Compound, Symmetry, System, Functional, Remark, Result
zinc-blende gallium arsenide, No. 216, "Va_As-B_Ga, N↑ − N↓ equivalent to 0 μB at q = +1 and 1 μB at q = 0, higher-lying local minimum at q = 0", r2SCAN + one-dimensional multiphonon theory with HSE06 coupling, "other routes probably dominate; such values missed their lab check badly, and real capture can be far faster", "direct multiphonon electron capture cross-section at 300 K, charge state +1 6.3e-14 cm²"
O vacancy near the interface of ZrO2/SiO2 on Si(001), -, "d = 0.8 Å into a-SiO2 from the second SiO2–ZrO2 interface (#3), site coordinated by 1 Si and 2 Zr", HISS, one site in one model; a metastable level in HSE06; not converged with the cell's size; the same calculation in HSE06 missed its lab check, +2/+1 trap level above the silicon valence band edge 0.51 eV
2×1-reconstructed (100) face of germanium with each row consisting of identically oriented SH–Ge–Ge–H dimers, -, "band of the Ge-S stretch of SH bonded to Ge (one mode per cell) at the reacting site after the step S-H* + MoO2Cl2 → S-MoO2Cl* + HCl, computational cell 1.3 nm² in area", PBEsol, not checked against measurements; the product may have lower forms, infrared intensity per cell for polarization perpendicular to the surface 4.0 km/mol
"Si-H bond cleavage in SiH-H on the edge of a 10-atom silicon cage cluster, H-capped as on a (100) surface, by aqueous NH2O⁻", -, "3 additional explicit water molecules, 1 M etchant, associative mechanism", PBE0-D3(BJ)/SMD//B3LYP-D4, this method missed its lab check, Gibbs free energy of the reactant complex relative to the separated reactants at 25 °C 25.1 kJ mol⁻¹; G(adduct intermediate) − G(separated reactants) at 25 °C 6.4 kJ mol⁻¹; Gibbs free energy of TS2 (Si–H bond cleavage with H transfer) relative to the separated reactants at 25 °C 65.8 kJ mol⁻¹; Gibbs free energy of the product complex relative to the separated reactants at 25 °C -42.0 kJ mol⁻¹
clean Mo(110), -, "N atom (bonded to C and Mo, and to Mo of the surface; one of 2 alike) of intact adsorbed Mo(NtBu)2(NMe2)2, areal coverage of 0.65 per square nanometer", r2SCAN ΔSCF on r2SCAN+rVV10 geometries, "its lab check passed, but had no case like this; at best metastable, as a reacted form is lower", BE(N 1s) relative to the Fermi edge with single-line experimental calibration 396.77 eV
beta-Ga2O3, C2/m, "Li on Ga's site next to interstitial H, on the Ga site with 4 O neighbours at a mean 1.84 Å, net spin 1 μB at charge 0 and 0 μB at charge -1", HISS, "such barriers missed their lab check, and real ones can be far lower", "height of the crossing point above the initial-state minimum in the configuration coordinate diagram, electron capture at q = 0 0.59 eV; ΔEb for e⁻ capture (Marcus), initial charge state 0 0.70 eV"
1T-HfS2, P-3m1, Re on Hf's site, HSE06, -, upper limit of the stable charge-state range 0.00 e; lowest charge state that is stable -1 e
amorphous ternary oxide containing indium and gallium in a mole ratio of 1 to 5, -, "Ga atom (bonded to 4 O; 3.48 Å from the defect) at an O vacancy holding one H (charge -1; as H on metal; the missing O was bonded to 1 In and 2 Ga; nearest metals In at 1.9 Å, Ga at 2.0 Å, Ga at 2.8 Å, Ga at 3.5 Å and Ga at 3.6 Å)", r2SCAN, "not checked against measurements; a learned potential made the glass; it may ionize in a larger cell; metals trap two of the electrons, and in HSE06 such forms are almost never as stable as charge +1; without the cell's charged background, about 0.2 eV higher per unit of positive charge; with the core hole its sign may differ", initial-state Ga 1s binding energy relative to the average for gallium in the defect-free film -0.24 eV; initial-state ΔBE(Ga 1s) vs. the same atom without the defect -0.38 eV